According to rev-vdW-DF2, the reaction Ru(EtCp)(dmpd)* → Ru(CH3C(CH)CHC(CH2)CH3)(EtCp)* + H* on Ru(10-15) precovered with 1.2 dmpd per nm² (1.69 nm² cell, dmpd: 2,4-dimethylpentadienyl) (remark: this method missed its lab check on clean surfaces' barriers) has a forward activation barrier from the adsorbed reactant of 0.21 eV, a transition-state energy referenced to the vapour-phase reactant of -1.95 eV and a ΔΔE_TS (covered − clean, each vs. gas phase) of 1.85 eV. At the optB88-vdW//rev-vdW-DF2 level, the elementary reaction TiCl4* → TiCl3* + Cl* on the Si-terminated (111) surface of C54-phase TiSi2 at a preadsorbed I coverage of 5.9 nm⁻² (1.36 nm² cell) (remark: the same calculation in rev-vdW-DF2 missed its lab check on clean surfaces' barriers; the layer has a lower arrangement that the search missed; only an estimate, as no saddle converged) shows a forward activation barrier from the adsorbed reactant of 0.52 eV.